Calculations on an F atom (in F4S, which has no bond to the surface; bonded to S; F-S 1.56 Å; one of 2 alike) of reacted SF6 (split into F4S (with no bond to the surface) and 2 × F (on Si)) on H-covered Si(100)-p(2×1) with all dimers doubly occupied (one H per dimer Si) (coverage 0.85 per nm²) with r2SCAN on r2SCAN+rVV10 geometries (remark: other products may be lower) yield a net Bader charge of the fluorine atom in the ground state of -0.67 e.
Calculations on an F atom (bonded to W; accepting an H bond from O; one of 5 alike) of intact adsorbed WF6 on hydroxyl-covered (0001) face of alpha-Al2O3 bearing 15.3 bridged OH groups per square nanometre (coverage 0.73 per nm²) with r2SCAN on r2SCAN+rVV10 geometries (remark: a bond of the surface opens) yield a net Bader charge of the fluorine atom in the ground state of -0.64 e and a spread of the F 1s initial-state shifts across like atoms (highest minus lowest) of 0.26 eV.
With r2SCAN on r2SCAN+rVV10 geometries, we obtain for an F atom (in C4HF5, which has no bond to the surface; bonded to C; F-C 1.34 Å) of reacted hexafluorobutadiene (split into C4HF5 (with H from the slab, with no bond to the surface) and HF (with H from the slab, with no bond to the surface)) on (111) surface of TiN with a full oxygen overlayer where the next nitrogen layer would lie and hydrogen on every third oxygen atom (coverage 1.08 per nm²) (remark: an idealized termination; other products may be lower; a charge-transfer final state, so the main line may lie higher) a net Bader charge of the core-ionized fluorine atom, core-hole charge included of 0.02 e and a Bader electrons gained by the adsorbate upon core-hole creation (overestimates the charge transfer) of 0.46.
Calculations on C on Ge's site next to interstitial F in diamond-cubic Ge [Fd-3m] (at the measured lattice, charge -1, atom: F with 4 Ge at 2.11 to 2.58 Å and 1 C at 2.67 Å, part of the defect) with r²SCAN yield a net Bader charge on F in the ground state of -0.83 e.
With r²SCAN, we obtain for F trapped at a vacancy of Pd in Pd2Si [P-62m] (the lowest of the inequivalent Pd sites, F next to 1 Si) a F Bader charge of -0.89 e and a F Bader volume of 11.3 Å3.
With r2SCAN on r2SCAN+rVV10 geometries, we obtain for an F atom (bonded to Mo; F-Mo 1.83 Å; one of 2 alike) of intact adsorbed MoF6 on bare Cu(111) (coverage 1.14 per nm²) a net Bader charge of the fluorine atom in the ground state of -0.56 e.
With r2SCAN on r2SCAN+rVV10 geometries, we obtain for an F atom (in C4F5; bonded to C; F-C 1.42 Å; one of 4 alike) of reacted hexafluorobutadiene (split into C4F5 (on Ni and Si) and F (on Si)) on NiSi(010) (clean surface, Pnma indexing, b = shortest axis) (coverage 0.89 per nm²) (remark: the thin slab distorts; the surface is metastable, as it has a lower form; other products may be lower) a net Bader charge of the fluorine atom in the ground state of -0.67 e, a net Bader charge of the core-ionized fluorine atom, core-hole charge included of 0.01 e, a Bader electrons gained by the adsorbate upon core-hole creation (overestimates the charge transfer) of 0.48 and a spread of the F 1s initial-state shifts across like atoms (highest minus lowest) of 0.46 eV.
With r2SCAN on r2SCAN+rVV10 geometries, we obtain for an F atom (bonded to C, and to Ti of the surface) of intact adsorbed hexafluoroacetylacetone (enol) on bare C54-TiSi2(001) (coverage 0.64 per nm²) (remark: the thin slab distorts; the surface is metastable, as it has a lower form) a net Bader charge of the fluorine atom in the ground state of -0.69 e, a net Bader charge of the core-ionized fluorine atom, core-hole charge included of 0.00 e and a Bader electrons gained by the adsorbate upon core-hole creation (overestimates the charge transfer) of 0.39.
Calculations on an F atom (bonded to Si; one of 2 alike) of intact adsorbed SiF2 on Ir(111)-(2×2) with 0.25 ML of O in fcc sites (coverage 0.98 per nm²) with r2SCAN on r2SCAN+rVV10 geometries (remark: a bond of the surface opens) yield a net Bader charge of the fluorine atom in the ground state of -0.83 e, a net Bader charge of the core-ionized fluorine atom, core-hole charge included of -0.04 e, a Bader electrons gained by the adsorbate upon core-hole creation (overestimates the charge transfer) of 0.62 and a spread of the F 1s initial-state shifts across like atoms (highest minus lowest) of 0.08 eV.
With r²SCAN, we obtain for the V_Ni–F complex in trinickel aluminide [#221] (F next to 1 Al and 2 Ni) (remark: run without spin, though r2SCAN would give the crystal moments) a F Bader charge of -0.85 e and a F Bader volume of 9.4 Å3.
With r2SCAN on r2SCAN+rVV10 geometries, we obtain for an F atom (bonded to B; one of 3 alike) of intact adsorbed BF3 on α-cristobalite SiO2(101) surface with 2.4 OSi(CH3)3 and 2.4 OH groups per nm² (coverage 0.61 per nm²) (remark: one of several forms of this termination) a net Bader charge of the fluorine atom in the ground state of -0.84 e, a net Bader charge of the core-ionized fluorine atom, core-hole charge included of -0.01 e, a Bader electrons gained by the adsorbate upon core-hole creation (overestimates the charge transfer) of 0.10 and a spread of the F 1s initial-state shifts across like atoms (highest minus lowest) of 0.17 eV.
Calculations on interstitial F in Ta [Im-3m] (most stable site, F next to 6 Ta) with r²SCAN yield a F Bader charge of -0.87 e and a F Bader volume of 8.2 Å3.
Calculations on an F atom (bonded to 3 Co of the surface; one of 3 alike) of reacted ClF3 (split into Cl (on Co) and 3 × F (on Co)) on uncovered (0001) face of cobalt (coverage 1.19 per nm²) with r2SCAN on r2SCAN+rVV10 geometries (remark: other products may be lower) yield a net Bader charge of the fluorine atom in the ground state of -0.69 e, a net Bader charge of the core-ionized fluorine atom, core-hole charge included of -0.05 e and a Bader electrons gained by the adsorbate upon core-hole creation (overestimates the charge transfer) of 0.41.